Calculated properties

LDA predicts that P_As (next to 4 Ga) in ordered In₀.₅Ga₀.₅As₀.₅Sb₀.₅ [P4̄m2, tetragonal] (1 out of 8) has a calculated gap between filled and empty levels of 0.000 eV.

PBEsol gives the (001) surface of Co8In [I4/mmm] (7.1 Å film) a magnetic moment of 1.45 μB per atom.

PBEsol gives a (100) slab of Au₅MgSr [I4̄m2, tetragonal] (10.7-Å-thick slab) a density of states within about 0.2 eV of the Fermi level of 0.363 states/eV per atom.

PBEsol predicts that Cu_Au⁰ (site 1 of 2) in Sn₈Cu₅Au₃ [P3̄m1, trigonal] (supercell of 48 atoms) has a density of states within about 0.4 eV of the Fermi level of 0.343 states/eV per atom.

SevenNet-l3i5 (machine-learned potential) predicts that Al5N2PSbAs [Cm] has a volume of 17.2 Å³ per atom.

PBEsol predicts that a (001) slab of BiRuO₄ [P2₁/c, monoclinic] (3.7-Å-thick slab) has a surface energy of 0.58 J/m².

PBEsol gives GaAlIn₄As₂Sb₄ [C222, orthorhombic] a formation energy of 0.01 eV per atom.

HSE06+D3(BJ) predicts that BiTe₂ [C2/m, monoclinic] has a calculated widest gap near the Fermi level of 0.651 eV and a calculated gap between filled and empty levels of 0.651 eV.

BLYP predicts that Ge_Ru in orthorhombic RuB₂ (1 out of 8) (remark: doubtful: it includes the strain energy of another functional's geometry) has a substitution energy of 4.83 eV.

r2SCAN predicts that the (100) surface of LuCuO3 [Pnma] (6.1 Å film) has an ionization energy of 6.30 eV.

AM05 gives W_Ag (5-fold site) in Ag₆GeSO₈ [I4₁/amd, tetragonal] (1 out of 12) (remark: doubtful: the moment doesn't fit the electron count, so bands are partly filled on this k-mesh) a net spin moment of the cell of 1.143 μB and a largest spin moment on one atom of 0.607 μB.

rVV10 predicts that Cr_Sb (3-fold site) in Sb₂AsS₂ [C2/m, monoclinic] (1 out of 12) has a net spin moment of the cell of 2.997 μB and a largest spin moment on one atom of 2.783 μB.

r2SCAN gives a (101̄1) slab of Cu₂Ni₂Ru [R3̄m, rhombohedral] (6.6-Å-thick slab) a surface energy of 2.34 J/m².

HSE12 gives a (100) slab of TaSmNaKO₅ [P4/nmm, tetragonal] (5.7-Å-thick slab) an electron affinity of 1.76 eV.

r2SCAN gives I_Se in Cd₄PbS₃Se₂ [C2/m, monoclinic] (1 out of 10) a lattice constant a of 13.31 Å, a lattice constant b of 3.992 Å, a lattice constant c of 9.848 Å, a mean distance from the doped site to its 6 nearest neighbours of 3.081 Å and a change in volume per atom of 1.384 %.

PBEsol predicts that a (010) slab of TiZrTe₃ [P2₁/m, monoclinic] (3.8-Å-thick slab) has a density of states within about 0.2 eV of the Fermi level of 1.002 states/eV per atom.